formula, symmetry, system, theory, remark, result, expt.
monoclinic hafnium(IV) oxide, -, -, r2SCAN+rVV10, -, calculated E_gap 4.59 eV, "band gap 6.0 eV (monoclinic, approximate)"
monoclinic GaAl₃O₆, "Cm, no. 8", -, LDA, -, directionally averaged hole effective mass (harmonic mean) 0.753 m₀, -
cubic YFO (YFeO₃), "Pm3̄m, no. 221", -, PBEsol+U, -, density of electronic states g(E) within roughly 0.2 eV on either side of the Fermi level 0.157 states/eV per atom; spin polarization near the Fermi level 0.01 %; maximum local spin moment 4.319 μ_B, -
hexagonal TaW₃S₈, "P6̄m2, no. 187", -, GFN1-xTB (tight binding), -, K0 62 GPa, -
monoclinic Pd₄SiGe₃, "Pm, no. 6", -, PET-OMat-S (machine-learned potential), -, K0 127 GPa, -
monoclinic Hf₂CrN₃, "C2/c, no. 15", -, r2SCAN, doubtful: it includes the strain energy of another functional's geometry, formation energy from the elements -1.56 eV atom⁻¹, -
orthorhombic MoIrCoNi, "Pmmm, no. 47", -, PBEsol, -, atomic volume 12.4 Å^3/atom, -
cubic LaSnAlTiO₆, "F4̄3m, no. 216", +2% uniaxial strain along [111], PBE, doubtful: the cell's symmetry or starting geometry may have kept it from a lower structure, effective mass of electrons 1.44 m₀, -
monoclinic Co₃NiSi₈, "C2/m, no. 12", +1% uniaxial strain along [010], r2SCAN, -, a-axis length 12.48 Å; b 3.799 Å; cell length c 6.488 Å; density ρ 5.049 g cm⁻³; mean nearest-neighbor separation 2.294 Å; minimum distance from Co to its nearest neighbors 2.284 Å, -
hexagonal NbMoN₂, "P6̄m2, no. 187", -, PBE, -, a-axis length 2.924 Å; cell length c 11.32 Å; density ρ 8.594 g cm⁻³; mean nearest-neighbor separation 2.196 Å, -
La3Ga2Al2Cl, Cm, "+1.6% uniaxial strain along [010], other dimensions held", PBEsol, -, mean nearest-neighbor separation 2.786 Å; minimum distance from Cl to its nearest neighbors 2.827 Å; distance from Cl to its farthest first-shell neighbor 3.124 Å, -
half-Heusler HfNiSi, -, -, PBEsol, without LO-TO splitting, highest optical phonon frequency at Γ 311 cm⁻¹, -
cubic SnSiO₄, "F4̄3m, no. 216", -, HSE06, -, calculated min. direct gap 4.848 eV, -
tantalum disulphide (TaS₂), -, "2D sheet, on the lattice of TaSe2", PBE, -, WF 6.04 eV, -
tetragonal In₂NAs, "P4̄m2, no. 115", -, PBEsol, -, lowest ω_opt(Γ) (< 0 if imaginary) 70.02 cm⁻¹, -
hexagonal Sr₂Pd₅Cd₅, "P6̄m2, no. 187", -, PBEsol, -, elastic stiffness constant C33 169.2 GPa; elastic stiffness constant C44 36.81 GPa, -
K2TaNbO6, P4mm, -, r2SCAN, -, atomic volume 12.8 Å^3/atom, -
trigonal Ge₅Si₃, "P3m1, no. 156", -, HSE06, -, calculated min. direct gap 0.918 eV, -
monoclinic Ga₄AsSb₃, "Cm, no. 8", at 0.5 GPa, LAK, -, calculated min. direct gap 0.355 eV, "GaAs0.25Sb0.75 (alloy, F-43m) at ambient pressure: band gap 0.68 eV (polycrystal, 300 K, optical)"
orthorhombic NbTi₂Al₆, "C222, no. 21", -, rSCAN, -, density of electronic states g(E) within roughly 0.2 eV on either side of the Fermi level 0.991 states/eV per atom, -
Al3N2P, Amm2, -, r2SCAN+D3(BJ), -, effective mass of electrons 0.26 m₀, -
Ta3Nb2C5, C2/m, -, MACE-MPA-0 (machine-learned potential), -, lowest ω_opt(Γ) (< 0 if imaginary) 97.16 cm⁻¹, -
monoclinic In₂AlAs₃, "Cc, no. 9", -, PBEsol, doubtful: it includes the strain energy of another functional's geometry, formation energy from the elements -0.27 eV atom⁻¹, -
Ba2Hf2P3Br3, P-6m2, -, PBE, -, atomic volume 28.9 Å^3/atom, -